First-principles data

* Hf₄PdCu [P4/mmm]: LAK average volume per atom 19.7 Å³/atom
* CaIrRh [Imma]: GGA-PBEsol average volume per atom 17.3 Å³/atom
* Ba3Sb2O8 [R-3m]: r2SCAN+rVV10 average volume per atom 17.2 Å³/atom
* Cs₂Rb₂AuBr₃ [Cmmm]: r²SCAN average volume per atom 45.4 Å³/atom
* MgZn₃S₃Te [Amm2]: GGA-PBEsol average volume per atom 22.2 Å³/atom
* Sn₂SSe [Cm]: mBEEF (remark: doubtful: the cell's symmetry or starting geometry may have kept it from a lower structure) average volume per atom 26.6 Å³/atom
* PdNiAgIn2 [P3m1]: LDA average volume per atom 17.2 Å³/atom
* Ti₂NbSi₂ [P4/mbm], uniaxial strain ∥ [110]: -3%: GGA-PBEsol average volume per atom 14.8 Å³/atom
* SrPdCl₄ [I4/mcm]: TM average volume per atom 25.0 Å³/atom
* NbW₃ [P4/mmm]: HISS average volume per atom 16.2 Å³/atom
* Mg₃ZnO₄ [Pm3̄m], uniaxial strain ∥ [111]: -1.5%: r²SCAN average volume per atom 9.3 Å³/atom
* CuAuCdGeS₃Te [P1], at p = 1 GPa: r2SCAN+D3(BJ) average volume per atom 22.2 Å³/atom